Calculated properties

r2SCAN meta-GGA gives NaBa4Bi3O12 (Im-3m, #229) a theoretical band gap in the presence of spin-orbit coupling of 1.15 eV. r²SCAN+rVV10 gives zirconium tetrachloride (P2/c, #13) (at 300 K) a phononic part of the thermal conductivity of 0.67 W/m·K, a κ_lat without phonon-isotope scattering of 0.67 W/m·K, a lattice thermal conductivity including grain-boundary scattering (100 nm grains) of 0.59 W/m·K, a phonon thermal diffusivity of 0.47 mm²/s, a C_V of 1.41 MJ/(m³ K) and a C_v-weighted anharmonic phonon linewidth as % of frequency of 4.6. r2SCAN meta-GGA predicts that calcium indate (Cmcm, #63) has a ν of the strongest IR band of 294 cm⁻¹, an infrared intensity I_IR of the strongest IR-active phonon of 1293 km/mol, a total infrared absorption intensity of 4812 km/mol and a wavenumber of the highest-lying longitudinal polar phonon of 642 cm⁻¹. r2SCAN meta-GGA predicts that Mg3HgO4 (Pmn21) has a P_sp of 76.7 μC cm⁻², a barrier height for polarisation switching, upper bound of 59.9 meV/atom, a polar well depth ΔE per atom (upper bound) of 54.6 meV/atom, an upper bound on the theoretical polarization switching field of 28.3 MV/cm and an energy of the nonpolar reference structure relative to the polar phase of 54.6 meV/atom. HSE06+SOC gives free carriers (electrons) in tellurium dioxide (P-1, #2) a thermoelectric power at 600 K and a carrier density of 1e+18 cm⁻³ of -708 μV K⁻¹, a thermoelectric power at 600 K and a carrier density of 1e+19 cm⁻³ of -510 μV K⁻¹, a thermoelectric power at 600 K and a carrier density of 1e+20 cm⁻³ of -314 μV K⁻¹ and a thermoelectric power at 600 K and a carrier density of 1e+21 cm⁻³ of -129 μV K⁻¹. r²SCAN+rVV10 gives Ag2CdSiTe2Se2 (Fmm2, #42) (at 300 K) a phonon frequency at which cumulative κ_lat reaches 50% of the total of 26 cm⁻¹ and a phonon frequency at which cumulative κ_lat reaches 90% of the total of 86 cm⁻¹. r2SCAN meta-GGA gives AgRuF6 (P-31c, #163) a max. phonon frequency of 678 cm⁻¹, an average phonon wavenumber of 273 cm⁻¹, a Debye temperature θ_D from the average phonon frequency of 523 K, a largest phonon band gap of 252 cm⁻¹, a zero-point energy of 50.7 meV/atom and a constant-volume specific heat (Cv, 298 K) of 0.514 J/g·K. r²SCAN+SOC gives SrGaAsO (P6_3mc, #186) a thermoelectric power of the undoped crystal at 900 K with density-of-states scattering of -850 μV K⁻¹.